Formula	Symmetry	System	Functional	Remark	Result
Ca3IrSn3	C2/m, #12	-	PET-MAD-S 1.6 (machine-learned potential)	-	formation energy per atom -0.71 eV/atom
BaZrPd2Sb2	P-3m1	(11-20) surface, 6.8 Å film	PET-OMAD-S (machine-learned potential)	-	surface energy γ 0.92 J/m2
BaLa2FeS5	I4/mcm, #140	Fe-site Sb, 1 in 4	DFT-PBEsol	doubtful: it relaxed to a cell whose proportions differ from the given one's by over 8%	energy of substitution 2.24 eV
MgSc3Ir2	P4/mmm, #123	Mg-site Cd, 1 in 4	DFT-PBEsol	-	average DOS within approximately ±0.4 eV of the Fermi level 0.580 states/eV per atom